HfZrO₄ (HZO) (Pc, No. 7), substitutional La on the Zr site next to substitutional La on the Zr site (LaZr–LaZr), polar orthorhombic phase, alternating Hf/Zr (001) layers, charge state -1, S = 1/2, approximately C1 symmetry; DD-PBE0 on HSE06 geometries (remark: this charge is never the stable one); net spin on all the Hf atoms 0.00 electrons; net spin on all the La atoms 0.03 electrons; net spin on all the O atoms 0.99 electrons; net spin on all the Zr atoms -0.02 electrons
HfO2 (Pca21), W on Hf's site, charge 0, spin 1, about C1 symmetry; PBEsol on HSE06 geometries (remark: the electron may be partly the host's own); net spin on all the Hf atoms 0.12 electrons; net spin on all the O atoms 0.48 electrons; net spin on all the W atoms 1.41 electrons